Simulation summary

formula & symmetry & case & functional & remark & weak-field ordinary Hall coefficient at 295 K with the magnetic field along the a axis [×10⁻¹⁰ m³/C] & low-field ordinary R$_H$ (295 K, H ∥ c) [×10⁻¹⁰ m³/C] & directional mean of the ordinary Hall coefficient for ω$_{cτ}$ ≪ 1 at 295 K (R$_H$ < 0 for electrons) [×10⁻¹⁰ m³/C] \\
\hline
RuScP & #189 & cell and coordinates from the r²SCAN meta-GGA & LAK + Boltzmann transport with a constant mean free path & the same calculation in r2SCAN missed its lab check; so anisotropic that a polycrystal's value can lie far from the mean & -3.54 & 58.5 & 17.1 \\
TaZn2 & P63/mmc & r2SCAN structure & LAK + Boltzmann transport with a constant mean free path & the same calculation in r2SCAN missed its lab check; the mean Hall coefficient's sign depends on the scattering that is assumed & 7.30 & -3.14 & 3.82 \\